DFT results

Calculations on monoclinic Sc₃OsC₄ (C2/m) with r²SCAN yield an absorption of a small sphere in water (400 to 700 nm) of 12 μm²/μm³ and an absorption of a small sphere in water (700 to 1350 nm) of 4.1 μm²/μm³.

Calculations on cubic La₆Pt₁₃In₄ (Im3̄m) with r²SCAN yield an absorption of a small sphere in water (400 to 700 nm) of 15 μm²/μm³ and an absorption of a small sphere in water (700 to 1350 nm) of 5.1 μm²/μm³.

Calculations on orthorhombic DyAsSe (Pnma) with r²SCAN yield an absorption of a small sphere in water (400 to 700 nm) of 14 μm²/μm³ and an absorption of a small sphere in water (700 to 1350 nm) of 3.3 μm²/μm³.

With r²SCAN, we obtain for monoclinic La₈AuGa₂ (C2/m) an absorption of a small sphere in water (400 to 700 nm) of 16 μm²/μm³ and an absorption of a small sphere in water (700 to 1350 nm) of 3.9 μm²/μm³.

Calculations on tetragonal Zn₂Ga₆Sn (P4/mmm) with r²SCAN yield an absorption of a small sphere in water (400 to 700 nm) of 3.0 μm²/μm³ and an absorption of a small sphere in water (700 to 1350 nm) of 0.90 μm²/μm³.

Calculations on orthorhombic Sr₅Au₆ (Cmmm) with r²SCAN yield an absorption of a small sphere in water (400 to 700 nm) of 30 μm²/μm³ and an absorption of a small sphere in water (700 to 1350 nm) of 10 μm²/μm³.

Calculations on tetragonal GaCr₂O₆ (P4₂/mnm) with r²SCAN+U yield an absorption of a small sphere in water (400 to 700 nm) of 10 μm²/μm³ and an absorption of a small sphere in water (700 to 1350 nm) of 16 μm²/μm³.

With r²SCAN, we obtain for Pd7Al3 (C2/m) an absorption of a small sphere in water (400 to 700 nm) of 18 μm²/μm³ and an absorption of a small sphere in water (700 to 1350 nm) of 4.5 μm²/μm³.